DFT results

## LuScCu2O2SeS (Imm2, No. 44)
SevenNet-0 (machine-learned potential) results
remark: doubtful: the cell and its end members may not have kept one structure
energy of mixing from LuScCu2O2Se2 and LuScCu2O2S2 in the P4mm structure: 1.693 meV/atom

## Lu2Sc2Cu4O4SeS3 (I4mm, No. 107)
DFT-HSE06 results
remark: doubtful: it includes the strain energy of another functional's geometry
energy of mixing from LuScCu2O2Se2 and LuScCu2O2S2 in the P4mm structure: 4.114 meV/atom